First-principles data

crystal, space group, system, theory, result
CaAgAl6, P4/mmm, -, r2SCAN+rVV10, electronic DOS in a window of about ±0.4 eV centered on the Fermi energy 0.224 states/eV per atom
RuCo2PtAl4, R-3m, "neutral Al-on-Pt antisite, 32-atom cell", r2SCAN+rVV10, electronic DOS in a window of about ±0.4 eV centered on the Fermi energy 0.370 states/eV per atom
ZrMn6AlSn5, P-6m2, "neutral antisite Zr on the Sn sublattice (site 1 of 4), cell size N_atoms = 39", LDA, electronic DOS in a window of about ±0.4 eV centered on the Fermi energy 0.844 states/eV per atom; degree of spin polarisation around EF 10.86 %; largest single-site spin moment (m_max) 2.040 Bohr magnetons
Ta2WGe3Si3, C2, -, HSE06, electronic DOS in a window of about ±0.4 eV centered on the Fermi energy 0.215 states/eV per atom
Zr5Ru6Al, Immm, -, MS0, electronic DOS in a window of about ±0.4 eV centered on the Fermi energy 0.252 states/eV per atom
Zr6RuBi2, P31m, -, OFR2, electronic DOS in a window of about ±0.4 eV centered on the Fermi energy 0.919 states/eV per atom
Ba2Rh5Ge4, Fmmm, "neutral Rh vacancy (site 1 of 3), cell size N_atoms = 33", r²SCAN, electronic DOS in a window of about ±0.4 eV centered on the Fermi energy 0.410 states/eV per atom
Nb3S4, P63/m, "substitutional N on the S site (6-fold site), 1/16 substitution", LDA, electronic DOS in a window of about ±0.4 eV centered on the Fermi energy 0.427 states/eV per atom
TiAgCuAl9, P4mm, -, PBEsol, electronic DOS in a window of about ±0.4 eV centered on the Fermi energy 0.409 states/eV per atom
Hf2Zr3Sb3, P63/mcm, "neutral antisite Sb on the Zr sublattice, cell size N_atoms = 32", PBEsol, electronic DOS in a window of about ±0.4 eV centered on the Fermi energy 0.638 states/eV per atom
Ti8Al3, C2/m, "substitutional Ga on the Al site (next to 12 Ti), 1/9 substitution", r2SCAN+D3(BJ)-ATM, electronic DOS in a window of about ±0.4 eV centered on the Fermi energy 0.966 states/eV per atom
Rh9Co2Zn, P4/mmm, "neutral O in an interstitial position, cell size N_atoms = 48", PBEsol, electronic DOS in a window of about ±0.4 eV centered on the Fermi energy 1.250 states/eV per atom; degree of spin polarisation around EF -3.82 %; largest single-site spin moment (m_max) 1.849 Bohr magnetons